First-principles data

Compound & Symmetry & System & Functional & Remark & Result & measured \\
\hline
BaFeF4 & Cmc21 & - & r2SCAN+rVV10 & - & E_f -3.32 eV/atom & - \\
Sc2AsSe & I41/amd & - & DFT (r2SCAN) & - & density 4.95 g/cm3; energy relative to competing phases 8 meV atom⁻¹; cohesive energy per atom 5.12 eV/atom; density of states at the Fermi energy 0.41 per eV per atom & - \\
TiV2C & Cmcm & - & DFT (r2SCAN) & - & volume 11.4 A^3/atom & - \\
strontium pyroborate (Sr2B2O5) & P21/c & gap: HSE06, wavelength: 589, thickness: 500 & r2SCAN with independent particles and HSE06's gap, at 589 nm & - & refractive index at 589 nm (for photon energies below the direct gap) 1.65; optical birefringence at λ = 589 nm (provided ħω is below the direct bandgap) 0.072 & - \\
PbMg2O4 & Imma & - & hybrid DFT (HSE06) & - & computed band-gap energy 2.54 eV & - \\
Ag2HgGeTe4(102) & I-42m & - & r2SCAN+rVV10 & - & specific surface energy 0.37 J/m2 & - \\
PbBrCl & Pnma & - & strained cells' stresses (r2SCAN+rVV10) & - & longitudinal modulus used as AMSET input 57 GPa & - \\
chalcopyrite MgSnAs2 & I-42d & - & derived from AMSET without the carriers' screening of phonons (r2SCAN's bands fitted to HSE06's, with spin-orbit coupling), and from the phonons' Boltzmann equation (r2SCAN+rVV10) & - & p-type zT_max at 600 K with κ_lat extrapolated from 300 K 0.186 & - \\
rhodium diantimonide (RhSb2) & P21/c & - & DFT (r2SCAN) & - & κ_lat along the a axis at 300 K from the phonon Boltzmann equation in r2SCAN 15.43 W m⁻¹ K⁻¹; lattice contribution to the thermal conductivity along b at 300 K (Boltzmann transport, r2SCAN meta-GGA) 17.82 W m⁻¹ K⁻¹; c-axis lattice thermal conductivity at 300 K from the Boltzmann transport equation with r2SCAN 17.01 W m⁻¹ K⁻¹; phonon mean free path at 50% cumulative lattice thermal conductivity at 300 K (BTE, r2SCAN) 88.7 nm; directionally averaged lattice thermal conductivity κl at 300 K for a monoisotopic composition (Peierls–Boltzmann equation, r2SCAN) 16.19 W m⁻¹ K⁻¹; 4ph scattering rate Γ_4ph normalised by the total rate for heat-carrying modes at 300 K (BTE with r2SCAN force constants) 4.6 % & - \\
La3Pt4 & R-3 & - & DFT (r2SCAN) & - & r2SCAN plasma frequency 2.50 eV; electrical resistivity of a square nanowire 8 nm wide at 300 K (r2SCAN) 72.6 micro-ohm cm; phonon-limited resistivity at 77 K from the Ziman formula (r2SCAN) 18.02 micro-ohm cm; r2SCAN Drude scattering time τ at 300 K 9.7 fs; temperature coefficient of the phonon-limited resistivity at 300 K in r2SCAN 0.341 % per K; ratio of the largest to the smallest principal resistivity 2.24 & - \\
Sr3ThSe7 & Imm2 & - & r2SCAN+rVV10 & - & density 5.48 g/cm3; energy relative to competing phases 30 meV atom⁻¹; cohesive energy per atom 4.67 eV/atom & - \\
Zn(C2H5N5)(CO3) & Pna21 & - & r2SCAN+rVV10 & - & density 1.86 g/cm3; energy relative to competing phases 99 meV atom⁻¹; cohesive energy per atom 4.61 eV/atom & - \\
V5S8 & C2/m & - & r2SCAN+rVV10 & - & density 3.82 g/cm3; energy relative to competing phases -22 meV atom⁻¹; cohesive energy per atom 5.01 eV/atom & density 3.9 g/cm³ (single crystal, F2/m setting, measured density) \\
Sm3Cu4Ge4 & Immm & - & DFT (r2SCAN) & - & r2SCAN plasma frequency 3.15 eV; electrical resistivity of a square nanowire 8 nm wide at 300 K (r2SCAN) 33.6 micro-ohm cm; phonon-limited resistivity at 77 K from the Ziman formula (r2SCAN) 4.19 micro-ohm cm; r2SCAN Drude scattering time τ at 300 K 20.5 fs; temperature coefficient of the phonon-limited resistivity at 300 K in r2SCAN 0.355 % per K; ratio of the largest to the smallest principal resistivity 2.36 & - \\
Zr3TaCo8(11-26) & R3m & - & DFT (r2SCAN) & - & specific surface energy 2.40 J/m2 & - \\
Na2Sb4O11 & R-3c & - & Boltzmann equation in r2SCAN & - & relative coherence contribution to the lattice thermal conductivity at 300 K (BTE, r2SCAN) 14.28 %; ratio of the largest to the smallest principal lattice thermal conductivity at 300 K calculated with r2SCAN 1.48; κ_lat along the lowest-conductivity axis (T = 300 K, r²SCAN) 3.39 W m⁻¹ K⁻¹; mean relative phonon linewidth at 300 K (r2SCAN) 2.3 %; r2SCAN BTE lattice thermal conductivity at 300 K, averaged over x, y and z 3.93 W m⁻¹ K⁻¹ & - \\
BaPd2Sn & Pmmn & - & r2SCAN+rVV10 & - & bulk modulus B 56 GPa & - \\
Al2SbP & P-4m2 & - & HSEsol & - & computed band-gap energy 1.15 eV & - \\
Hf4SiN2 & Cmcm & - & DFT (r2SCAN) & - & intermediate principal plasma energy normalized to the largest 0.76; solar absorptance of a flat surface 46 %; T_vis (daylight, 10 nm thick film) 27 %; plasmonic quality factor −ε1/ε2 at 532 nm 0.0185; reflectivity R(λ = 532 nm) 50 %; reflectance contrast between polarisations at 532 nm 4 points & - \\
zinc rhodium oxide (ZnRh2O4) & Fd-3m & - & hybrid DFT (HSE06) & - & computed smallest direct gap 2.92 eV; density 7.26 g/cm3; energy relative to competing phases -84 meV atom⁻¹ & band gap 2.2 eV (spinel, approximate value) \\
MgAs2O6 & P-31m & - & DFT (r2SCAN) & - & bulk modulus B 152 GPa & - \\
BaTeS3 & Pnma & - & AMSET without the carriers' screening of phonons (r2SCAN's bands fitted to HSE06's, with spin-orbit coupling) & - & fraction of electron scattering due to polar phonons in the pure crystal at 600 K 97 %; ratio of the maximum n-type power factor along the best axis to the worst-axis power factor at the same carrier concentration (AMSET, 600 K) 8.1; peak n-type thermoelectric power factor S²σ at 600 K along the most favorable axis, from AMSET 5.4 μW/(cm K²); σ (AMSET, ne = 10¹⁹ cm⁻³, T = 600 K) 3 S/cm; electron drift mobility μ computed using AMSET at a carrier density of 10¹⁹ cm⁻³ and 600 K 2 cm² V⁻¹ s⁻¹ & - \\
paralaurionite (lead hydroxychloride) & - & - & r2SCAN+rVV10 & - & total magnetic moment per atom 0.00 Bohr magnetons per atom & - \\
1:2 ordered perovskite barium magnesium niobate & - & - & DFT (r2SCAN) & - & density 6.18 g/cm3; energy relative to competing phases -58 meV atom⁻¹; cohesive energy per atom 6.30 eV/atom & density 6.211 g/cm³ (hexagonal perovskite, ceramic, X-ray density) \\
Sr3Zr2O7 & Cmcm & - & DFT (r2SCAN) & - & E_f -3.48 eV/atom & - \\
BaSi4O9 & P-6c2 & - & DFT (r2SCAN) & - & hydrostatic piezoelectric charge coefficient 0.0 pC/N; max. piezoelectric shear coefficient d_shear 0.0 pC/N; highest piezoelectric coupling k² for thickness-shear vibration 0.0 % & - \\
sodium zinc orthosilicate (Na2ZnSiO4) & Pc & - & r2SCAN+rVV10 & - & E_f -2.38 eV/atom & - \\
LiNbO3-type magnesium metastannate & - & - & TASK & - & computed Eg^dir − Eg (TASK) 0.13 eV & - \\
In2GeS4 & C2/m & - & DFT (r2SCAN) & - & E_f -0.55 eV/atom & - \\
NaNd(CO3)2 & Pmc21 & - & hybrid DFT (HSE06) & 4f levels left out & computed band-gap energy 6.68 eV & - \\
Cu2BS3 & Cmc21 & (010) surface & DFT (r2SCAN) & - & specific surface energy 0.36 J/m2 & - \\
RbSrNb2O6 & P4/mmm & - & r2SCAN+rVV10 & - & reflectance contrast between polarisations at 633 nm 1 points & - \\